With HSE06 ΔSCF on r2SCAN+rVV10 geometries, we obtain for a C atom (in C3H7ClSi; bonded to 2 H and 2 C) of the adsorbed product of the step O-H* + O-Si(nPr)Cl2* → (O)2Si(nPr)Cl* + HCl (earlier: Si(nPr)Cl3 binds at O-H and loses Cl as HCl) on non-crystalline SiO2 carrying 4.1 OH per nm² of surface (coverage 0.69 × 10¹⁴ cm⁻²) (remark: its lab check passed, but had no case like this; one small patch, and a learned potential made the glass; the surface is metastable, as it has a lower form; the product may have lower forms) a BE(C 1s) relative to E_vac of the surface prior to adsorption (single-line experimental calibration) of 290.53 eV.